Computed values

formula & symmetry & case & method & remark & result \\
\hline
Hf1 Pt1 & #63 & with the lattice vectors of TiPt & PBEsol & - & N(E) within ~0.2 eV of EF 0.595 states/eV per atom; mean carrier speed at the Fermi energy 3.922 10⁵ m/s; polarization-averaged intraband plasma energy 4.484 eV; orientationally averaged ρλ figure of merit 12.16 10⁻¹⁶ Ω m² \\
Cr6 N2 Pd1 Pt1 & #225 & sheared by +6.75% between the [001] and [110] axes & PBEsol & doubtful: two programs disagree under PBEsol & N(E) within ~0.2 eV of EF 1.040 states/eV per atom; maximum local spin moment 1.272 μ_B; total energy per atom referenced to zero strain 3.160 meV per atom \\
LiCu3 & Pm-3m & +2.4% shear strain between [110] and [001] & WC & - & N(E) within ~0.2 eV of EF 0.345 states/eV per atom \\
MoPt2-type VPt₂ & - & (010) biaxial strain, ε = -1.5% & SG4 & - & N(E) within ~0.2 eV of EF 0.646 states/eV per atom; mean carrier speed at the Fermi energy 4.981 10⁵ m/s; total energy per atom referenced to zero strain 7.737 meV per atom; mean in-plane stress σ∥ (positive = tensile) -5.840 GPa \\
Ge1 Ti1 W1 & #107 & - & MS0 & - & N(E) within ~0.2 eV of EF 0.426 states/eV per atom; mean carrier speed at the Fermi energy 3.432 10⁵ m/s \\
V2NbFe & Fm-3m & - & r2SCAN+SOC & - & N(E) within ~0.2 eV of EF 0.684 states/eV per atom \\
In4 S1 Se1 & #12 & - & r2SCAN-L & - & N(E) within ~0.2 eV of EF 0.249 states/eV per atom \\
Ga1 Hf2 N1 & #194 & +1% strain applied along the [11̄00] axis & WC & - & N(E) within ~0.2 eV of EF 0.302 states/eV per atom \\
C1 Mo3 N3 Ru1 & #6 & - & optPBE-vdW & - & N(E) within ~0.2 eV of EF 0.399 states/eV per atom \\
TaAg2Al3 & P4mm & - & r2SCAN & - & N(E) within ~0.2 eV of EF 0.408 states/eV per atom \\
TaNbMo3 & I4mm & - & optB88-vdW & - & N(E) within ~0.2 eV of EF 0.528 states/eV per atom \\
Ba1 O6 Pd1 Sb1 & #149 & - & PBEsol & - & N(E) within ~0.2 eV of EF 0.843 states/eV per atom; GH 34.98 GPa; VRH Young's modulus 93.20 GPa; elastic stiffness coefficient c11 177.7 GPa; elastic stiffness coefficient c12 96.73 GPa; elastic stiffness coefficient c13 56.68 GPa \\
Sc3S4 & I4/mmm & - & r2SCAN+D3(BJ) & - & N(E) within ~0.2 eV of EF 0.267 states/eV per atom \\
V1 W1 & #65 & - & PBEsol & - & N(E) within ~0.2 eV of EF 0.896 states/eV per atom; mean carrier speed at the Fermi energy 5.036 10⁵ m/s; polarization-averaged intraband plasma energy 7.323 eV; orientationally averaged ρλ figure of merit 5.839 10⁻¹⁶ Ω m² \\
Au1 Sn1 Sr1 & #129 & - & r2SCAN & - & N(E) within ~0.2 eV of EF 0.549 states/eV per atom; polarization-averaged intraband plasma energy 4.075 eV; basal-plane Drude plasma energy ħω_p 4.829 eV; c-axis Drude plasma frequency 1.784 eV; orientationally averaged ρλ figure of merit 18.01 10⁻¹⁶ Ω m²; bulk resistivity × MFP, basal plane 12.87 10⁻¹⁶ Ω m² \\
Cu3Au-type PtNi₃ & - & - & r2SCAN+SOC & - & N(E) within ~0.2 eV of EF 1.258 states/eV per atom; maximum local spin moment 0.836 μ_B; largest single-atom μ_orb (magnitude) 0.101 μ_B \\
Au1 Ni1 Te1 & #216 & - & r2SCAN & - & N(E) within ~0.2 eV of EF 0.500 states/eV per atom; mean carrier speed at the Fermi energy 6.378 10⁵ m/s \\
Nb1 Pt2 & #139 & - & rMS-RPBEl & - & N(E) within ~0.2 eV of EF 0.451 states/eV per atom; mean carrier speed at the Fermi energy 4.832 10⁵ m/s \\
Ga4 N1 P2 Sb1 & #156 & - & vdW-DF2 & - & N(E) within ~0.2 eV of EF 0.116 states/eV per atom \\
LaIrGe2Sn & I4mm & - & LDA & - & N(E) within ~0.2 eV of EF 0.358 states/eV per atom \\
Ba1 Cu1 Ir1 Ni1 & #160 & - & r2SCAN & - & N(E) within ~0.2 eV of EF 0.532 states/eV per atom; mean carrier speed at the Fermi energy 3.059 10⁵ m/s; polarization-averaged intraband plasma energy 3.030 eV; basal-plane Drude plasma energy ħω_p 3.541 eV; c-axis Drude plasma frequency 1.570 eV; orientationally averaged ρλ figure of merit 23.53 10⁻¹⁶ Ω m² \\
FeB-type HfSi & - & - & LAK & - & N(E) within ~0.2 eV of EF 0.197 states/eV per atom \\
Ti2RuB2 & P4/mbm & - & rMS-RPBEl & - & N(E) within ~0.2 eV of EF 0.194 states/eV per atom \\
Lu1 Te1 & #129 & - & OFR2 & - & N(E) within ~0.2 eV of EF 0.501 states/eV per atom; mean carrier speed at the Fermi energy 5.206 10⁵ m/s \\
Nb1 Ni1 Pt1 & #15 & (001) biaxial strain, ε = +4.5% & v2-sregTM & - & N(E) within ~0.2 eV of EF 0.727 states/eV per atom \\
Ni2 Pt7 & #162 & - & EV93 & - & N(E) within ~0.2 eV of EF 1.413 states/eV per atom; spin polarisation in the vicinity of the Fermi level -47.47 %; maximum local spin moment 0.995 μ_B \\
Al2 Sr1 Y1 & #38 & - & HSE06 & doubtful: it relaxed to a cell whose proportions differ from the given one's by over 8% & N(E) within ~0.2 eV of EF 0.518 states/eV per atom; mean carrier speed at the Fermi energy 3.377 10⁵ m/s; GH 27.27 GPa; VRH Young's modulus 66.90 GPa; ν_VRH 0.227; longitudinal acoustic velocity (polycrystalline average) 4.860 km/s \\
Sb1 Y1 Zn5 & #123 & - & v2-sregTM & - & N(E) within ~0.2 eV of EF 0.455 states/eV per atom \\
W2Ru3Al3 & P-6m2 & - & LDA & doubtful & N(E) within ~0.2 eV of EF 0.642 states/eV per atom \\
Cu2 In1 Pd2 Sn1 & #107 & (110) biaxial strain, ε = -0.8% & PBEsol & - & N(E) within ~0.2 eV of EF 0.394 states/eV per atom; total energy per atom referenced to zero strain 1.547 meV per atom; mean in-plane stress σ∥ (positive = tensile) -1.803 GPa \\
NiRh4Al5 & P4/m & - & mBEEF & - & N(E) within ~0.2 eV of EF 0.376 states/eV per atom \\
Cu4 Mg1 Ti1 & #216 & - & r2SCAN & - & N(E) within ~0.2 eV of EF 0.520 states/eV per atom \\